Simulation summary

DFT (PBEsol) run on Hf4 Sn1 Tl2 in Cmmm, No. 65 finished: mean interatomic distance between tin and its 12 nearest neighbouring atoms = 3.055 Å